Computed values

When a full inhibitor layer of butylphosphonic acid (bound by BuPO3H2 + OH* → PC4H10O3* + H2O) on amorphous HfO2 with 6.7 OH per nm² (1.19 nm² cell, 3.3 molecules per nm²) is calculated with r2SCAN+rVV10 (remark: one patch of a glass that a learned potential made; sensitive to the site; some protons have moved), the largest gap diameter with the least tightly bound molecule missing is 3.3 angstrom, the van der Waals surface coverage is 0.93, the maximum gap diameter, d_max is 1.6 angstrom and the average layer height above the surface, taken at the molecules' uppermost atoms is 5.3 angstrom.

When a full inhibitor layer of phenol (bound by phenol → C6H5O* + ½ H2) on clean Ru(0001) (A = 1.57 nm², θ = 2.5 molecules nm⁻²) is calculated with r2SCAN+rVV10, the largest gap diameter with the least tightly bound molecule missing is 4.9 angstrom, the van der Waals surface coverage is 0.90, the maximum gap diameter, d_max is 1.5 angstrom and the average layer height above the surface, taken at the molecules' uppermost atoms is 2.6 angstrom.

We ran r2SCAN+rVV10 on a full inhibitor layer of (dimethylamino)trimethylsilane (bound by SiMe3(NMe2) → SiC5H14N* + ½ H2) on clean TiN (100) facet (A = 1.78 nm², θ = 2.2 molecules nm⁻²) (remark: its electronic state is in doubt; this layer may not form) and found that its largest gap diameter with the least tightly bound molecule missing is 5.3 angstrom, its van der Waals surface coverage is 0.92, its maximum gap diameter, d_max is 1.5 angstrom and its average layer height above the surface, taken at the molecules' uppermost atoms is 5.5 angstrom.

We ran r2SCAN+rVV10 on a full inhibitor layer of FC6H4NH2 (bound by FC6H4NH2 → C6H5NF* + ½ H2) on bare W(110) (1.48 nm² cell, 2.7 molecules per nm²) and found that its largest gap diameter with the least tightly bound molecule missing is 4.8 angstrom, its van der Waals surface coverage is 0.96, its maximum gap diameter, d_max is 1.0 angstrom and its average layer height above the surface, taken at the molecules' uppermost atoms is 3.5 angstrom.